First-principles data

MoLuO4Br in P-1, +1.6% uniaxial deformation along [001] | HSE (remark: without LO-TO splitting) | highest phonon wavenumber at q = 0 (without LO–TO splitting) 987 1/cm
zinc blende BeS | GGA-PBEsol (remark: without LO-TO splitting) | highest phonon wavenumber at q = 0 (without LO–TO splitting) 577 1/cm
InNaO2 in R-3m | r²SCAN (remark: without LO-TO splitting) | highest phonon wavenumber at q = 0 (without LO–TO splitting) 494 1/cm
PbSiGe2 in C2/m, +2% uniaxial deformation along [010] | GGA-PBEsol (remark: without LO-TO splitting) | highest phonon wavenumber at q = 0 (without LO–TO splitting) 363 1/cm
ordered CsK0.5Rb0.5PtC2 in Cm, (010) in-plane biaxial strain of -2% | PET-OMat-S (machine-learned potential) (remark: without LO-TO splitting) | highest phonon wavenumber at q = 0 (without LO–TO splitting) 1867 1/cm
LuScTi4Co6 in I4/mmm, at 7.5 GPa | MACE-MPA-0 (machine-learned potential) (remark: without LO-TO splitting) | highest phonon wavenumber at q = 0 (without LO–TO splitting) 307 1/cm
ordered Ge0.5Si5.5C in R3m, -2.4% uniaxial deformation along [0001] | r²SCAN (remark: without LO-TO splitting) | highest phonon wavenumber at q = 0 (without LO–TO splitting) 762 1/cm
In2ScN3 in Imm2 | GGA-PBEsol (remark: without LO-TO splitting) | highest phonon wavenumber at q = 0 (without LO–TO splitting) 581 1/cm